1. Mo₂Ir₃Co₃ (space group Pm, no. 6), +1% uniaxial strain along [100]: PBEsol+DMFT largest local d moment surviving at long times in the paramagnet 0.471 μB, largest instantaneous d-shell magnetic moment 1.769 μB, quasiparticle mass renormalization 1.463
2. CrCo₂Te₄ (space group C2/m, no. 12), on the lattice of CrRh2Te4: PBEsol+DMFT largest local d moment surviving at long times in the paramagnet 3.591 μB, largest instantaneous d-shell magnetic moment 3.797 μB
3. Ca2NiZn2 (space group Immm): PBEsol+DMFT largest local d moment surviving at long times in the paramagnet 0.027 μB, largest instantaneous d-shell magnetic moment 0.873 μB, quasiparticle mass renormalization 1.059
4. Ta₅VPd₂ (space group P-4m2, no. 115): PBEsol+DMFT largest local d moment surviving at long times in the paramagnet 0.683 μB, largest instantaneous d-shell magnetic moment 2.006 μB, quasiparticle mass renormalization 1.219
5. Mo₂CrRuN₄ (space group P-3m1, no. 164), P-3m1 order with 18% unlike pairs: PBEsol+DMFT largest local d moment surviving at long times in the paramagnet 0.979 μB, largest instantaneous d-shell magnetic moment 2.123 μB, quasiparticle mass renormalization 1.561
6. Ti₆CuTeSe (space group P-6, no. 174): PBEsol+DMFT largest local d moment surviving at long times in the paramagnet 0.156 μB, largest instantaneous d-shell magnetic moment 1.672 μB, quasiparticle mass renormalization 1.225
7. Fe13Sn3 (space group Pm-3m): PBEsol+DMFT largest local d moment surviving at long times in the paramagnet 2.469 μB, largest instantaneous d-shell magnetic moment 2.673 μB
8. Nb2CSe2 (space group R-3m): PBEsol+DMFT largest local d moment surviving at long times in the paramagnet 0.049 μB, largest instantaneous d-shell magnetic moment 1.671 μB, quasiparticle mass renormalization 1.054
9. Fe₆GaIn (space group P4/mmm, no. 123): PBEsol+DMFT largest local d moment surviving at long times in the paramagnet 2.076 μB, largest instantaneous d-shell magnetic moment 2.467 μB
10. Co₆PdCu (space group Pmm2, no. 25): PBEsol+DMFT largest local d moment surviving at long times in the paramagnet 0.898 μB, largest instantaneous d-shell magnetic moment 1.649 μB, quasiparticle mass renormalization 2.300
11. VNbCN (space group C2/m, no. 12), at 3 GPa: PBEsol+DMFT largest local d moment surviving at long times in the paramagnet 0.183 μB, largest instantaneous d-shell magnetic moment 1.772 μB, quasiparticle mass renormalization 1.245
12. AgFe₂SbTe₄ (space group Aem2, no. 39), +2.4% biaxial strain in the (001) plane, other dimensions held: PBEsol+DMFT largest local d moment surviving at long times in the paramagnet 2.689 μB, largest instantaneous d-shell magnetic moment 2.828 μB